Computed values

Formula & Space group & Theory & Result \\
\hline
At6 Fr2 Li1 Tm1 & No. 225 & r²SCAN+rVV10 & dNN(Li–At) 3.03 Å; dNN(Tm–At) 3.05 Å; dNN(Fr–At) 4.30 Å \\
Tc1 Zr3 & No. 71 & DFT (r2SCAN) & dNN(Zr–Tc) 2.72 Å \\
Cs2Cd3SiAs4 & C222 & r²SCAN+rVV10 & dNN(Si–As) 2.45 Å; dNN(Cd–As) 2.69 Å; dNN(Cs–As) 3.64 Å \\
NiSbS & P21/c & DFT (r2SCAN) & dNN(Ni–S) 2.32 Å; dNN(Sb–S) 2.55 Å \\
Ag2Ga3 & P-3m1 & DFT (r2SCAN) & dNN(Ag–Ga) 2.65 Å \\
Co8 La3 Mg1 & No. 156 & DFT (r2SCAN) & shortest Co–Co distance 2.47 Å; dNN(Mg–Co) 2.91 Å; dNN(La–Co) 2.95 Å \\
Au4 Mn1 Y1 & No. 123 & DFT (r2SCAN) & shortest Au–Au distance 2.74 Å; dNN(Mn–Au) 2.83 Å; dNN(Y–Au) 3.00 Å \\
Mg2PtIrO8 & Cmmm & DFT (r2SCAN) & dNN(Ir–O) 1.83 Å; dNN(Pt–O) 1.90 Å; dNN(Mg–O) 2.02 Å \\
TaNb2W & P2/m & DFT (r2SCAN) & shortest Nb–Nb distance 2.78 Å; dNN(Ta–W) 2.79 Å \\
N3 Si1 Y4 & No. 194 & DFT (r2SCAN) & dNN(Y–N) 2.38 Å; dNN(Y–Si) 3.01 Å \\
Na1 O6 Pb1 Ti2 & No. 15 & DFT (r2SCAN) & dNN(Ti–O) 1.76 Å; dNN(Pb–O) 2.26 Å; dNN(Na–O) 2.40 Å \\
Fe2 Ga2 Ir1 Rh1 Ti2 & No. 115 & DFT (r2SCAN) & dNN(Fe–Ga) 2.57 Å; dNN(Rh–Ga) 2.57 Å; dNN(Ti–Fe) 2.57 Å; dNN(Ti–Ir) 2.58 Å \\
Ruddlesden-Popper Nd4Ni3O10 & No. 14 & r²SCAN+U & dNN(Ni–O) 1.91 Å; dNN(Nd–O) 2.33 Å \\
La4 Mg1 Ni2 & No. 9 & DFT (r2SCAN) & dNN(La–Ni) 2.64 Å; dNN(Mg–Ni) 2.66 Å \\
Ga2 Mn1 Zr2 & No. 127 & DFT (r2SCAN) & shortest Ga–Ga distance 2.51 Å; dNN(Mn–Ga) 2.65 Å; dNN(Zr–Ga) 2.75 Å \\
Ba2Zn4GeSi3 & P-4m2 & DFT (r2SCAN) & dNN(Zn–Si) 2.54 Å; dNN(Zn–Ge) 2.62 Å; dNN(Ba–Si) 3.38 Å \\
Na3Sc2V3O12 & Ia-3d & DFT (r2SCAN) & dNN(V–O) 1.71 Å; dNN(Sc–O) 2.10 Å; dNN(Na–O) 2.49 Å \\
Cl6 Rb1 Te1 & No. 166 & r²SCAN+rVV10 & dNN(Te–Cl) 2.46 Å; dNN(Rb–Cl) 3.39 Å \\
H2 I6 Zr1 & No. 15 & r²SCAN+rVV10 & dNN(H–I) 1.64 Å; dNN(Zr–I) 2.72 Å \\
Mg3(PO4)2·8H2O & C2/m & r²SCAN+rVV10 & dNN(H–O) 0.98 Å; dNN(P–O) 1.54 Å; dNN(Mg–O) 2.01 Å \\
Fe1 Fr1 I3 & No. 15 & r²SCAN+U+rVV10 & dNN(Fe–I) 2.82 Å; dNN(Fr–I) 4.06 Å \\
Fr2NbIBr5 & I4mm & r²SCAN+rVV10 & dNN(Nb–Br) 2.58 Å; dNN(Nb–I) 2.82 Å; dNN(Fr–Br) 3.88 Å \\
Cu3(TeO3)2Cl2 & C2/m & r²SCAN+U+rVV10 & dNN(Te–O) 1.84 Å; dNN(Cu–O) 1.90 Å; dNN(Cu–Cl) 2.30 Å \\
Ag1 Ba2 F12 Ni3 & No. 12 & r²SCAN+U & dNN(Ni–F) 1.91 Å; dNN(Ag–F) 2.11 Å; dNN(Ba–F) 2.37 Å \\